Calculated properties

* KAg2PCl6 (R3), +2% biaxial strain in the (0001) plane: DFT-PBEsol volume per atom 27 Å³/atom
* Br2GaI (C2/m, #12): MACE-MPA-0+D3(BJ) (machine-learned potential) volume per atom 30 Å³/atom